r²SCAN run on amorphous indium gallium zinc oxide with an atomic ratio of In:Ga:Zn = 2:1:3, O atom (bonded to 2 Ga and 1 Zn; 2.65 Å from the defect) at interstitial H (charge +1; as a hydroxyl; nearest metals Ga at 2.4 Å, In at 2.5 Å, Zn at 2.6 Å, Zn at 2.7 Å and In at 3.2 Å) (remark: not checked against measurements; a learned potential made the glass; includes a lasting rearrangement of the glass; without the cell's charged background, about 0.2 eV higher per unit of positive charge; with the core hole its sign may differ) finished: initial-state contribution to the O 1s binding energy shift from the average over O atoms in the defect-free film = -0.14 eV, initial-state contribution to the O 1s binding energy shift, referenced to the same atom with no defect present = 0.12 eV
r²SCAN run on amorphous In-Zn mixed oxide with a molar In-to-Zn ratio of 1:2, O atom (bonded to 2 In and 2 Zn; 2.93 Å from the defect) at an O vacancy (charge 0; the missing O was bonded to 1 In and 3 Zn; nearest metals Zn at 1.7 Å, In at 2.4 Å, Zn at 2.4 Å, Zn at 2.7 Å and Zn at 3.0 Å) (remark: not checked against measurements; a learned potential made the glass; with the core hole its sign may differ) finished: initial-state contribution to the O 1s binding energy shift from the average over O atoms in the defect-free film = 0.45 eV, initial-state contribution to the O 1s binding energy shift, referenced to the same atom with no defect present = 0.17 eV
r²SCAN run on amorphous In-Zn oxide (In:Zn = 2:1), O atom (bonded to 4 In; 2.43 Å from the defect) at interstitial H (charge -1; as a hydroxyl; nearest metals Zn at 2.5 Å, In at 2.6 Å, In at 2.6 Å, Zn at 2.7 Å and In at 2.9 Å) (remark: not checked against measurements; a learned potential made the glass; it may ionize in a larger cell; metals trap two of the electrons, and in HSE06 such forms are almost never as stable as charge +1; includes a lasting rearrangement of the glass; without the cell's charged background, about 0.2 eV higher per unit of positive charge; with the core hole its sign may differ) finished: initial-state contribution to the O 1s binding energy shift from the average over O atoms in the defect-free film = -0.41 eV, initial-state contribution to the O 1s binding energy shift, referenced to the same atom with no defect present = 0.09 eV
r²SCAN run on InGaZnO₄ (amorphous, low density, 5.53 g/cm³), O atom (bonded to 3 Ga; 2.68 Å from the defect) at two interstitial H from a split H2 (charge 0; as one H on metal and a hydroxyl; the metals nearest to either H are Zn at 1.7 Å, Zn at 1.7 Å, Zn at 2.3 Å, Ga at 2.4 Å and Ga at 2.6 Å) (remark: not checked against measurements; a learned potential made the glass; with the core hole its sign may differ) finished: initial-state contribution to the O 1s binding energy shift from the average over O atoms in the defect-free film = -0.14 eV, initial-state contribution to the O 1s binding energy shift, referenced to the same atom with no defect present = 0.01 eV